Simulation summary

According to PBEsol, In(Ga) in Sc4PdAu2Ga in No. 166 (sublattice concentration 1/4) has a substitution energy E_sub of 0.38 eV. At the PBEsol level, MnFe2Ni in No. 187 (remark: doubtful) shows a magnetic moment of 0.34 μB/atom. At the HSE06 level, Gd(V) in zircon-type LuVO4 in No. 141 (sublattice concentration 1/6) (remark: doubtful) shows a calculated largest energy gap near the Fermi level of 1.566 eV. When undoped LuVO4 (I41/amd) is measured, the band gap is 3.8 eV (single crystal). According to BLYP, Ti(Cr) in a sheet of CrI3 (sublattice concentration 1/8) has a total magnetic moment per cell of 22 μB and a highest spin moment of any atom of 3.175 μB. According to DD-PBE0, Ge(Ga) in CsGaS3 in No. 14 (sublattice concentration 1/8) has a calculated highest occupied to lowest unoccupied eigenvalue gap of 1.994 eV, a total magnetic moment per cell of 1 μB and a highest spin moment of any atom of 0.185 μB. According to r2SCAN, MgZrPtAg(110) in No. 216 (film thickness 9.3 Å) has a work function Φ of 3.96 eV. At the HSE06+D3(BJ) level, Pt(Cu) in CuC2N3 in No. 63 (sublattice concentration 1/6) (remark: doubtful) shows a total magnetic moment per cell of 0.500 μB and a highest spin moment of any atom of 0.235 μB. At the PET-OMat-S (machine-learned potential) level, Ca2Mg2Ag5Au3In4 in Cm shows a formation enthalpy of -0.34 eV/atom.